{"formula": "WC", "sg": "P-6m2", "case": "W migration by the vacancy mechanism, self-diffusion", "xc": "HSE06 on r2SCAN geometries", "remark": "not checked against measurements; a hybrid on so coarse a k-mesh is unreliable in a metal; activation energies built on it missed their lab check", "migration energy for three-dimensional diffusion [eV]": 4.23}
{"formula": "amorphous InGaZnO_x (In/Ga/Zn molar ratio 3/2/1)", "case": "O atom (bonded to 3 Ga; 1.96 Å from the defect) at interstitial H (charge +1; as a hydroxyl; nearest metals Ga at 2.4 Å, Ga at 2.7 Å, In at 2.8 Å, Ga at 3.1 Å and Ga at 3.4 Å)", "xc": "r2SCAN", "remark": "such values missed their lab check; a learned potential made the glass", "C_Q(¹⁷O) [MHz]": 3.21, "EFG asymmetry parameter η": 0.31}
{"formula": "amorphous HfO2", "case": "reaction Hf-O + CH3OH → Hf-OCH3 + H-O of one molecule with one Hf-O bond, at one 2.4 Å bond picked for a low transition state, with the attacked Hf bonded to 6 O, and the leaving O to 4 Hf at angles of 88°, 122° and 132° to the bond", "xc": "r2SCAN+rVV10", "remark": "not checked against measurements; a learned potential made the glass; other bonds change too; the search is unsure in glasses with a metal", "energy of the unreacted molecule adjacent to the bond vs. the isolated molecule and guest-free glass [eV]": -0.21}
{"formula": "amorphous SiO₂ functionalized with 4.1 Si-CH₃ groups per square nanometer", "case": "methoxo(methyl)bis(methylcyclopentadienyl)hafnium adsorbed, cell footprint 1.45 nm²", "xc": "HSE06-D3(BJ)//r2SCAN+rVV10", "remark": "not checked against measurements; one patch of a glass that a learned potential made; the slab may have a lower form", "non-dissociative adsorption energy (negative if bound) [eV]": -0.87}
{"formula": "4H-silicon carbide", "case": "vacancy–As defect pair (VC–AsSi), 4H polytype, charge +2, spin 1/2, on the hexagonal site of C and the hexagonal site of Si, about C3v symmetry, nucleus: Si with 4 C at 1.87 to 1.90 Å, 3.15 Å from the atom with the most spin, mean of 3 alike", "xc": "HSE06", "remark": "the isotropic part lacks core polarization", "²⁹Si isotropic hyperfine coupling constant [MHz]": -10.8, "²⁹Si dipolar hyperfine coupling T (A∥ = a_iso + 2T) [MHz]": -1.93}
{"formula": "Al self-interstitial diffusion along the Σ5(210)[001] symmetric tilt grain boundary of CsCl-type RuAl", "xc": "RPBE", "remark": "not checked against measurements; the defect's lowest form includes an antisite, and might come apart", "segregation energy relative to the same defect in bulk RuAl (negative = favourable) [eV]": -3.43}
{"formula": "gas-phase negative-ion formation process OsI + e⁻ → I + Os⁻", "xc": "ωB97M-V//ωB97X-D3(BJ)", "remark": "not checked against measurements", "E_th (thermochemical, 0 K) [eV]": 1.58}
{"formula": "clean α-Al₂O₃(0001) surface", "case": "ordered monolayer of the phosphonic acid C2H7O3P (R-PO(OH)2 → RPO3H* + H*, R = ethyl, H* on a surface anion)", "xc": "optB88-vdW on rev-vdW-DF2 geometries", "remark": "not checked against measurements; a small difference, which magnifies errors; at one density or more, protons moved, so the layer isn't quite the equation's product; at one density or more, includes a rearrangement of the surface", "reaction energy ΔE_r per molecule inserted into the monolayer (from 2.56 to 3.41 molecules/nm², negative if downhill) [eV]": -1.7, "reaction energy ΔE_r per molecule inserted into the monolayer (from 3.41 to 5.11 molecules/nm², negative if downhill) [eV]": -3.3}
{"formula": "amorphous In-Zn oxide (In:Zn = 1:3)", "case": "H atom (neighbours Zn at 1.60 Å (which has 3 O), Zn at 1.73 Å (4 O); nearest O at 2.71 and 2.76 Å) at an O vacancy holding two H (charge +2; as one H on metal and a hydroxyl; the missing O was bonded to 2 In and 2 Zn; nearest metals Zn at 1.8 Å, Zn at 2.3 Å, In at 2.5 Å, In at 2.6 Å and Zn at 2.8 Å)", "xc": "HSE06 on r2SCAN geometries", "remark": "such values missed their lab check, which had only other elements; a learned potential made the glass; the sign means little, as η is near 1", "²H QCC (C_Q) [MHz]": 0.050, "EFG asymmetry parameter η": 0.92}
{"formula": "SiH₂CH₃(a) → CH₃(a) + SiH₂(a) on the molybdenum (110) surface", "xc": "RPBE//rev-vdW-DF2", "remark": "not checked against measurements", "surface reaction energy ΔE, each adsorbate in its own cell [eV]": 0.23}
{"formula": "atom of sulfur replacing aluminum at the coincidence interface joining the (110) face of NiAl to the (0001) face of ruthenium", "case": "interfacial solute density of one atom per 0.93 nm², 8:15 surface cells in coincidence at 30°, ruthenium layer strained by -0.2% and -2.2%", "xc": "r2SCAN", "remark": "not checked against measurements; an idealized interface, with no sites tried inside the Ru; the conductor would break within itself first", "ΔE_FS of a substitutional solute, bulk NiAl site to NiAl fracture surface (negative if bound) [eV]": -2.12}
{"formula": "the reaction CH3CH2CH* → CH3CH2C* + H* on Si-terminated ZrSi2(021) (axes c < a < b)", "xc": "harmonic transition-state theory on optB88-vdW//rev-vdW-DF2", "remark": "the same calculation in rev-vdW-DF2 missed its lab check on barriers", "log10 k_f(200 °C) in s⁻¹": 5.7, "log10 k_f(300 °C) in s⁻¹": 7.0, "log10 k_f(400 °C) in s⁻¹": 7.8, "base-10 logarithm of the per-site reverse rate constant in s⁻¹ at 300 °C and unit coverages": 4.1}
{"formula": "titanium nitride", "sg": "Fm3̄m, No. 225", "case": "step running along the [011] direction on the (100) facet, one-layer step without reconstruction, taken from a (7 1̄ 1) vicinal with 10.4 Å terraces, most stable PBEsol edge at the centre of the chemical potential window, lowest coordination at N (CN 3), 0.5 more N per period along the step than bulk and terraces account for, reported for the N atom of CN 3, counting neighbours out to 2.53 Å", "xc": "PBEsol", "outward relaxation perpendicular to the vicinal surface relative to the bulk-terminated position [Å]": -0.12, "average bond length change relative to bulk [%]": -8.4}
{"formula": "reaction AlF₂Cl(g) + e⁻ → AlFCl⁺(g) + F(g) + 2e⁻", "xc": "B2GP-PLYP-D3(BJ)//ωB97X-D3(BJ)", "remark": "not checked against measurements", "E_th (thermochemical, 0 K) [eV]": 14.77}
{"formula": "reaction Al(CH3CH(CH2)CH3)2(CH3O)* → Al(CH3CH(CH2)CH3)2* + CH3O* on Al-terminated Al3Ta(110)", "xc": "optB88-vdW//rev-vdW-DF2", "remark": "the same calculation in rev-vdW-DF2 missed its lab check", "transition-state energy referenced to the vapor-phase reactant [eV]": -1.56}
{"formula": "gas-phase reaction WF6 + HOSiH2OSiH2OH → W(OSiH2OSiH2OH)F5 + HF", "case": "second reactant: a molecular model of a pair of neighbouring silanols; surface modeled: silica", "xc": "PW6B95-D3(BJ)//ωB97X-D3(BJ)", "remark": "not checked against measurements", "ΔH of reaction at 298 K [kJ/mol]": -26.9}
{"formula": "free-standing monolayer 1T-HfS2", "xc": "r2SCAN+rVV10", "remark": "such values missed their lab check", "valence-band-maximum energy with respect to the vacuum level [eV]": -6.71}
{"formula": "free-standing (100) slab of antipolar orthorhombic (Pbca) ZrO₂ with 6 cation layers", "case": "hkl in the 10.1 × 5.3 × 5.1 Å cell setting, 1×2 surface supercell, pristine surfaces", "xc": "r2SCAN+rVV10", "remark": "this method missed its lab check", "interlayer relaxation between cation layers 1 and 2 relative to the bulk (numbered from the surface, averaged over both faces) [%]": -2.1, "interlayer relaxation between cation layers 2 and 3 relative to the bulk (numbered from the surface, averaged over both faces) [%]": 0.2, "interlayer relaxation between cation layers 3 and 4 relative to the bulk (numbered from the surface, averaged over both faces) [%]": -0.2}
{"formula": "reaction VBr₂(g) → VBr(g) + Br(g)", "xc": "ωB97M-V//ωB97X-D3(BJ)", "remark": "not checked against measurements", "bond strength (BDE, 0 K) [eV]": 3.98}
{"formula": "Pca2₁ Hf₀.₅Zr₀.₅O₂ with 6.25% Ce on the cation sites", "case": "+3% biaxially strained (111) film, disorder represented by a single Hf₁₅Zr₁₅Ce₂O₆₄ SQS, concerted polarization flip, polar and spacer layers exchanging roles", "xc": "HSE06 on r2SCAN+rVV10 geometries", "theoretical bandgap (at the transition state) [eV]": 4.08}
{"formula": "the reactant complex of the gas-phase reaction Mo(CO)5 + cyclo[NHSiH2NHSiH2] → MoH(cyclo[NSiH2NHSiH2])(CO)5", "case": "singlet; second reactant: a molecular model of a silazane ring of two Si; surface modeled: silicon nitride", "xc": "ωB97X-D3(BJ)", "H–N separation for the bond that undergoes scission in the reaction [Å]": 1.01, "H–N Mayer BO (bond cleaved in the reaction)": 0.92, "d(Mo–H) for the bond formed by the reaction [Å]": 2.82, "bond order (Mayer) of the Mo–H bond formed on going from reactants to products": 0.03, "d(Mo–N) for the bond formed by the reaction [Å]": 2.37, "bond order (Mayer) of the Mo–N bond formed on going from reactants to products": 0.27}
{"formula": "amorphous Ga-Zn-O with Ga:Zn = 1:2", "case": "Ga atom (neighbours O at 1.82, 1.83, 1.87 and 1.87 Å; nearest metal Zn at 2.95 Å; 4.27 Å from the defect) at an O vacancy (charge +1; the missing O was bonded to 1 Ga and 3 Zn; nearest metals Ga at 1.7 Å, Zn at 1.8 Å, Zn at 2.6 Å, Zn at 2.6 Å and Zn at 3.5 Å)", "xc": "HSE06 on r2SCAN geometries", "remark": "not checked against measurements; a learned potential made the glass; this method's Ga and In couplings were 30 to 70% too small in two measured radicals; the isotropic part lacks core polarization; this form is never the stable one in HSE06", "⁶⁹Ga Fermi-contact hyperfine constant [MHz]": 42.1, "smallest-magnitude principal value of the ⁶⁹Ga hyperfine tensor [MHz]": 39.8, "intermediate-magnitude ⁶⁹Ga A-tensor principal component [MHz]": 40.3, "principal value of A(⁶⁹Ga) with the largest magnitude [MHz]": 46.4}
{"formula": "rock salt Al0.67Sc0.33N with La on 4.17% of the cation sites", "case": "stress-free, one quasi-random Al30Sc16La2N48 cell", "xc": "r2SCAN+rVV10", "effective number of nearest neighbors of Al": 5.6, "mean bond length of aluminum atoms [Å]": 2.079, "effective number of nearest neighbors of Sc": 5.8, "mean bond length of scandium atoms [Å]": 2.181, "effective number of nearest neighbors of La": 5.9, "mean bond length of lanthanum atoms [Å]": 2.331}
{"formula": "wurtzite InN", "sg": "P63mc", "case": "interstitial Na, with the pure elements as reservoirs", "xc": "HSE06", "remark": "an unsure finite-size correction; a lower state may be missing; not checked against measurements", "defect formation energy E^f for a mid-gap Fermi level [eV]": 0.37, "defect charge state q (E_F at midgap) [e]": 1, "charge-state +1 formation energy (E_F at the VB maximum) [eV]": 0.03}
{"formula": "isolated system of one neutral iodine atom and one neutral gold atom", "case": "lowest state identified, spin-unrestricted SCF", "xc": "scalar-relativistic r2SCAN", "twice the total spin projection (2S_z) at 0.4 Å": 2, "twice the total spin projection (2S_z) at 0.45 Å": 2, "twice the total spin projection (2S_z) at 0.5 Å": 2, "twice the total spin projection (2S_z) at 0.6 Å": 4, "twice the total spin projection (2S_z) at 0.8 Å": 2, "twice the total spin projection (2S_z) at 1 Å": 0.00}
{"formula": "wurtzite AlN", "sg": "P63mc", "case": "Ni on Al's site", "xc": "r2SCAN with HSE06 band edges", "remark": "less sure for a partly filled d or f shell; a charge may not be stable; the host's gap may be too narrow; this method missed its lab check", "E(+2/+1) - E_VBM [eV]": 0.08, "E_CBM - E(+2/+1) [eV]": 5.52}
{"formula": "interstitial O in amorphous Ga-Zn oxide (Ga:Zn = 1:5)", "case": "at a site where it rests at charge 0 as a peroxide ion, with O bonded to Zn at 2.01 Å, Zn at 2.05 Å, Zn at 2.08 Å, and O bonded to Zn at 2.00 Å, Zn at 2.14 Å", "xc": "r2SCAN", "remark": "a learned potential made the glass; not checked against measurements, and a related check on crystals missed; one site in one model; includes a lasting rearrangement of the glass", "E(0/−2) - E_VBM [eV]": 0.48}
{"formula": "surface step Mo(CH₃NCH₂)(ads) → Mo(ads) + CH₃NCH₂(ads) on Mo₃Si(110) with Si termination", "xc": "r2SCAN+rVV10//rev-vdW-DF2", "remark": "this method puts whole depositions too far uphill", "surface reaction energy ΔE, each adsorbate in its own cell [eV]": 0.52}
{"formula": "aqueous oxidation of the Si-H bond of Si(BH3⁻)(SiH3)(OH)-H (a cluster model of silicon with boron) by HO2⁻", "case": "reactants plus 3 explicit H2O, etchant conc. 1 M, multistep oxidative route", "xc": "r2SCAN-D4/SMD//B3LYP-D4", "remark": "this method missed its lab check; continuum solvation is poor at so high a charge", "ΔG(separated reactants → reactant complex) at 25 °C [kJ/mol]": 10.7, "Gibbs energy of activation Δ‡G for TS1 measured from the isolated reactants (formation of the Si-O bond, 25 °C) [kJ/mol]": 44.0, "Gibbs free energy of the intermediate (adduct) relative to the separated reactants at 25 °C [kJ/mol]": 40.7, "Gibbs free energy change from the separate reactants to transition state 2 (O–H bond formation, Si–H and O–O bond rupture, H transfer) at 25 °C [kJ/mol]": 53.9, "product-complex free energy at 25 °C, referenced to the free reactants [kJ/mol]": -422.4}
{"formula": "Ca₂Cu₆P₅ (calcium copper phosphide)", "sg": "I4/mmm, No. 139", "case": "r2SCAN-optimized geometry", "xc": "r2SCAN", "Fermi velocity averaged over the Fermi surface [×10⁵ m/s]": 6.00}
{"formula": "the gas-phase reaction AlH2(EtCp) → AlH2 + EtCp", "xc": "a collision-limit estimate on r2SCAN-D4//PBE0-D3(BJ) with Lindemann falloff", "remark": "not checked against measurements", "upper-limit log10 k (k in s⁻¹) at 300 °C with 100 Pa of N₂ as bath gas": -10.1}
{"formula": "Al,Si-codoped polar orthorhombic (Pca2_1) HfO₂ with Al on 6.25% and Si on 3.12% of the cation sites and compensating vacancies on 1.56% of the O sites", "case": "mechanically free, single SQS configuration Hf₂₉Al₂SiO₆₃, uniform polarization flip, spacer layers turn polar and polar layers turn into spacers", "xc": "HSE06 on r2SCAN+rVV10 geometries", "remark": "not checked against measurements; the saddle didn't fully converge; the band's highest image may be no saddle; may be too low, as this method's own top may lie elsewhere", "ferroelectric switching barrier [meV per formula unit]": 29.7}